When an O vacancy near the interface of Al2O3 on Si(001) (0.5 Å into the amorphous Al2O3 from interface 2, the lower (001) face of Si against Al2O3, at a site bonded to 1 Al + 1 Si, Fermi level at the VBM of Si, against O2 molecules) is calculated with r2SCAN (remark: one site in one model; includes a wider rearrangement of the stack; not checked against measurements), the formation energy for a defect charge of +1 is 6.25 eV. We ran HSE06 ΔSCF on a Si atom (bonded to 3 Si at 2.28 to 2.33 Å; 2.7 Å from the defect's centre; 2.2 Å into the Si from the interface) at C on Si's site with added H (charge -1; 3.8 Å into the Si from the interface) in a stack of SiO2 layer on the (001) surface of silicon (remark: atoms' shifts narrowly missed their lab check; one small model of the interface; the frozen core made Si's shifts 12% too large in test molecules) and found that its Si 2p CLS vs. the same atom with the defect absent is -1.71 eV. We ran DD-PBE0 on HSE06 geometries on a Mn_Ga-Li_Ga pair in wurtzite GaN (charge +1, spin 1/2, about Cs symmetry, nucleus: Ga with 4 N at 1.93 to 2.02 Å, 3.2 Å from the atom with the most spin, mean of 2 alike) (remark: the ground state is unsure; may not be the lowest state of this charge; may be spin-contaminated; the isotropic part lacks core polarization) and found that its ⁶⁹Ga isotropic hyperfine coupling is 51.0 MHz and its ⁶⁹Ga anisotropic hyperfine parameter b (A∥ = a + 2b) is 4.18 MHz. When gaseous SbO(OH)2 (name: dihydroxooxoantimony) is calculated with binary-encounter-Bethe (BEB) theory on G0W0 levels//ωB97X-D3(BJ) (remark: this method missed its lab check), the maximum total electron-impact ionization cross section is 9.43 Å².